HSE06 run on rock-salt ZrN [Fm-3m], Cr substituting for Zr, 12.5% Cr finished: DOS within ~0.4 eV of EF = 0.276 states/eV per atom, spin polarisation in the vicinity of the Fermi level = -1.01 %, total magnetic moment per cell = 2.384 μ_B, maximum local spin moment = 2.526 μ_B
r2SCAN run on rhombohedral ScHf4N5 [R-3m, No. 166], neutral point defect V_N (site 3 of 3), calculated in a cell of 30 atoms finished: DOS within ~0.4 eV of EF = 0.283 states/eV per atom
HSE06 run on paramontroseite VO2 [Pnma, No. 62], point defect Mn_V, 1-in-8 replacement finished: DOS within ~0.4 eV of EF = 0.001 states/eV per atom, total magnetic moment per cell = 10 μ_B, maximum local spin moment = 2.813 μ_B
r2SCAN run on monoclinic Hf3Zr2N4 [C2/m, No. 12] finished: DOS within ~0.4 eV of EF = 0.373 states/eV per atom
HSE06 run on trigonal YPt2Al3 [P-3m1, No. 164], neutral point defect N_i, calculated in a cell of 54 atoms finished: DOS within ~0.4 eV of EF = 0.276 states/eV per atom
HSE06 run on hexagonal Ti2VC [P63/mmc, No. 194] (remark: doubtful: the cell's symmetry or starting geometry may have kept it from a lower structure) finished: DOS within ~0.4 eV of EF = 0.687 states/eV per atom
optPBE-vdW run on tetragonal MgRu4FeGa2 [P4/mmm, No. 123], neutral point defect Mg_Ga (14-fold site), calculated in a cell of 32 atoms (remark: not the ground state) finished: DOS within ~0.4 eV of EF = 0.864 states/eV per atom, spin polarisation in the vicinity of the Fermi level = 6.04 %, total magnetic moment per cell = 9.105 μ_B, maximum local spin moment = 2.249 μ_B
HSE06 run on Fe6PdNi5 [Cmmm], neutral O interstitial, 36-atom cell finished: DOS within ~0.4 eV of EF = 0.356 states/eV per atom, spin polarisation in the vicinity of the Fermi level = -40.98 %, maximum local spin moment = 3.341 μ_B
v2-sregTM run on shandite-type Ni3In2Se2 finished: DOS within ~0.4 eV of EF = 0.493 states/eV per atom
r2SCAN run on hexagonal TaNb6C2N5 [P-6m2, No. 187], point defect O_N (site 1 of 3), x_O = 20% finished: DOS within ~0.4 eV of EF = 0.244 states/eV per atom
r2SCAN run on orthorhombic Y2Al [Pnma, No. 62] finished: DOS within ~0.4 eV of EF = 0.848 states/eV per atom
r2SCAN+SOC run on cubic Hf4Zr4Mo3WIr4 [P-43m, No. 215] finished: DOS within ~0.4 eV of EF = 0.747 states/eV per atom, enthalpy of mixing ΔH_mix from the F-43m end members HfZrMoIr and HfZrWIr = 0.441 meV per atom